Computed values

r2SCAN meta-GGA predicts that an O atom (bonded to 2 In and 1 Ga; 3.44 Å from the defect) at interstitial H (charge -1; as a hydroxyl; nearest metals Zn at 2.5 Å, In at 2.8 Å, Ga at 2.9 Å, In at 2.9 Å and Ga at 3.5 Å) in reduced-density amorphous InGaZnO4 (ρ = 4.75 g cm⁻³) (remark: not checked against measurements; a learned potential made the glass; it may ionize in a larger cell; metals trap two of the electrons, and in HSE06 such forms are almost never as stable as charge +1; includes a lasting rearrangement of the glass; without the cell's charged background, about 0.2 eV higher per unit of positive charge; with the core hole its sign may differ) has an initial-state O 1s binding-energy shift (relative to its element's mean in the defect-free film) of -0.59 eV and an initial-state O 1s binding-energy shift (relative to the same atom without the defect) of -0.51 eV.